r²SCAN predicts that Ti3Co4Sb3 (space group Imm2) has an incompressibility of 156 GPa.

r2SCAN+rVV10 predicts that KHfTa16Bi2 (space group P4mm) has an incompressibility of 127 GPa.

r²SCAN gives LaMg2PN4 (space group P3121) an incompressibility of 140 GPa.

r2SCAN+rVV10 gives Y2C2Te (space group I41/amd) an incompressibility of 84 GPa.

r²SCAN gives CsCuHfS3 (space group Cmcm) an incompressibility of 45 GPa.

r2SCAN+rVV10 gives Sc2VO5 (space group Cmc21) an incompressibility of 172 GPa.

r2SCAN+rVV10 gives CsPt3In4Ga2 (space group P3m1) an incompressibility of 53 GPa.

r²SCAN predicts that Ba3GeO5 (space group P4/mmm) has an incompressibility of 97 GPa.

r²SCAN predicts that Ag7MnTiV7O8F32 (space group P1) has an incompressibility of 29 GPa.

r2SCAN+rVV10 gives PbY3Bi4Te12 (space group R3m) an incompressibility of 32 GPa.

r2SCAN+rVV10 gives KPb5GaO12 (space group C2/m) an incompressibility of 75 GPa.

r2SCAN+rVV10 predicts that Nb2TeSe3I4 (space group P-1) has an incompressibility of 23 GPa.

r2SCAN+rVV10 gives Zn4Se3Br2 (space group I-4m2) an incompressibility of 33 GPa.

r²SCAN predicts that W4Mo4Re3Si22 (space group Cm) has an incompressibility of 231 GPa.

r²SCAN gives RbBiTe2 (space group R-3m) an incompressibility of 27 GPa.

r2SCAN+U gives beta-MnTe2O5 an incompressibility of 59 GPa.